{"formula": "ordered W0.5Mo0.5Se0.25S1.75", "sg": "Cm", "xc": "PBE+D3(BJ)", "remark": "doubtful", "electron effective mass [m₀]": 0.54}
{"formula": "Ge3Hf3N8", "sg": "P-6", "case": "-3% equibiaxial strain in (0001), other strain components zero", "xc": "TPSS", "electron effective mass [m₀]": 0.32}